DFT results

r2SCAN predicts that Li5CuO3 (Cccm) has a density of 3.07 g/cm³, an energy above competing phases of 27 meV/atom and a cohesive energy of 3.98 eV/atom.
optB86b-vdW predicts that Sn₂Sb₂Se₅ (P3̄m1) has a net magnetic moment of 0.00 μB per atom.
r2SCAN predicts that Hf₂Ag₃B₃ (P3̄m1) has a density of 10.74 g/cm³, an energy above competing phases of 49 meV/atom, a cohesive energy of 5.56 eV/atom and a states at Fermi level of 0.23 per eV per atom.
r2SCAN gives Nb2MnC2 (P-3m1) a formation energy of -0.18 eV per atom.
r2SCAN gives CoAl₂ (Pnma) a density of 4.88 g/cm³, an energy above competing phases of 92 meV/atom, a cohesive energy of 4.31 eV/atom and a states at Fermi level of 0.39 per eV per atom.
r2SCAN gives SrV₂O₄Se₂ (C2/m) a volume of 17.8 Å³ per atom.
r2SCAN predicts that Ti₃WN₆ (R3) has a formation energy of -1.17 eV per atom.
r2SCAN predicts that Na3Os2Sb5 (P21/c) has a density of 6.73 g/cm³, an energy above competing phases of 238 meV/atom, a cohesive energy of 3.27 eV/atom and a states at Fermi level of 0.33 per eV per atom.
r2SCAN gives CrGe (P2₁3) a volume of 14.7 Å³ per atom.
r2SCAN predicts that Ba₃In₄O₉ (R32) has a net magnetic moment of 0.00 μB per atom.
r2SCAN gives Be₂SnF₈ (Pbam) (remark: the crystal is unstable) an energy to give off F2 of 5.34 eV per molecule.
PBEsol+DMFT at 600 K with a fixed double counting, paramagnetic gives TcMn₂B (Cmcm) (double counting: fixed, bands: pbesol, kelvin: 600) a paramagnet's gap by DMFT of 0.0 eV, a mass enhancement by DMFT of 2.66, an electronic heat capacity coefficient γ by DMFT, per formula unit of 33.7 mJ/(mol K²), a paramagnet's largest lasting local moment along one axis by DMFT of 1.24 μB and a largest instantaneous local moment along one axis by DMFT of 2.34 μB.
PBEsol predicts that the (100) surface plane of V₄AlC₄ (I4/m) has a surface energy of 2.12 J/m².
r2SCAN gives YAuF₆ (P4/ncc) a density of 6.12 g/cm³, an energy above competing phases of 18 meV/atom and a cohesive energy of 4.42 eV/atom.
r²SCAN+rVV10 gives ZnAl₂GeSe₆ (P2₁2₁2) a formation energy of -0.76 eV per atom.
r²SCAN+rVV10 gives Cu₂Ga₂TaSe₅ (R3̄m) a density of 7.22 g/cm³, an energy above competing phases of 237 meV/atom, a cohesive energy of 4.02 eV/atom and a states at Fermi level of 0.24 per eV per atom.